Computed values

Crystal, Symmetry, Case, Theory, Result
Sr2ScReO6, Fm-3m, -, DFT-PBEsol, volume per atom 12.7 A^3/atom
CdI2, -, "sheet, two layers, turned 180°, I over a deeper I", PBE+D3(BJ), valence band maximum below the vacuum level 6.25 eV
NbSe2, -, "sheet, two layers, parallel, Se over Se", DFT (LDA), WF 5.83 eV
ZrAsBr, -, "sheet, two layers, parallel, As over As", DFT (r2SCAN), calculated energy gap 1.12 eV